Computed values

When Nb3Mo3AgAl [Pmm2] is calculated with HSE06, the calculated electronic band gap is 0.00 eV. When Al2BP2As [I-4m2] (-1% uniaxial strain along [100]) is calculated with M08-SO, the calculated smallest valence-to-conduction band gap at the same k-point is 3.805 eV.